First-principles data

TaZrSr2O6 (space group #225); r2SCAN; enthalpy of formation -3.34 eV per atom
Fe2RuCa3O9 (space group #123); PBEsol; enthalpy of formation -2.01 eV per atom